* Al occupying Cu sites at the (211) twin boundary of θ-CuAl2, substituting for Cu 0.7 Å from the boundary plane, one antisite atom per 0.74 nm²: DFT (r2SCAN) (remark: not checked against measurements) solute binding energy relative to a substitutional site in bulk CuAl2, negative if bound -0.39 eV